compound  space group  system  theory  remark  result
chalcopyrite CdSiAs₂  -  under biaxial strain of +2% in the (100) plane  DFT (PBEsol)  -  softest optical mode frequency at q = 0 (negative if unstable) 46.68 1/cm
La2PdCu3  Pmm2  -  DFT (PBEsol)  -  softest optical mode frequency at q = 0 (negative if unstable) 66.01 1/cm; electron-phonon coupling parameter 0.521; average distance an electron travels between collisions at 300 K 4.596 nm
AgSnBi  #216  -  PET-OMAD-S (machine-learned potential)  -  softest optical mode frequency at q = 0 (negative if unstable) 70.54 1/cm
PbBrI  R-3m  at 3 GPa  SevenNet-0+D3(BJ) (machine-learned potential)  -  softest optical mode frequency at q = 0 (negative if unstable) 23.67 1/cm
MgCd₄Se₅  #82  -  HSE06 hybrid DFT  -  softest optical mode frequency at q = 0 (negative if unstable) 51.28 1/cm
Ba₂TiTaO₆  #225  -  SevenNet-0 (machine-learned potential)  -  softest optical mode frequency at q = 0 (negative if unstable) 108.0 1/cm
MgPbSSe  P-6m2  -  rVV10  -  softest optical mode frequency at q = 0 (negative if unstable) 34.81 1/cm
PdSbAs  #31  -  SevenNet-0 (machine-learned potential)  doubtful: it relaxed to a cell whose proportions differ from the given one's by over 8%  softest optical mode frequency at q = 0 (negative if unstable) 32.09 1/cm